monoclinic La$_{2}$AgSn$_{3}$ (Cm, monoclinic) was studied in r2SCAN meta-GGA, where its mean distance from the Sn site to its 10 nearest neighbours equals 3.314 Å.
monoclinic SnIn (C2/m, monoclinic) was studied in GGA-PBEsol, where its mean distance from the Sn site to its 10 nearest neighbours equals 3.322 Å.
monoclinic Ca$_{2}$Sn$_{3}$Al (Cm, monoclinic) was studied in r2SCAN meta-GGA, where its mean distance from the Sn site to its 10 nearest neighbours equals 3.302 Å.